DFT results

| Compound | Case | Functional | Remark | Lower bound on the uptake rate on Cu(111) relative to that on SiOCH at 150 °C, as log10 | Upper end of the range of log10(rate on Cu(111) / rate on SiOCH) for uptake at 150 °C |
|---|---|---|---|---|---|
| bare Cu(111) versus methylated amorphous SiO2 (a model of SiOCH), with 2.8 Si-CH3 and 1.4 OH per nm² | initial uptake of bis(ethylcyclopentadienyl)ruthenium after the inhibitor CF3COOH (100 Pa; a layer with a one-molecule gap in each cell wherever it stays), precursor at 10 Pa | transition-state theory on optB88-vdW//r²SCAN+rVV10 (no better than guessing on published processes) | r2SCAN+rVV10 missed its lab check on sticking probabilities; first steps on ideal surfaces, not a film's selectivity; one patch of a glass that a learned potential made; the limits are for a further step that takes 1 s or no time; the slab may have a lower form; this approach missed its lab check on selectivity; uptake on Cu(111) is rough; uptake on SiOCH may be too high | 7.6 | 18.1 |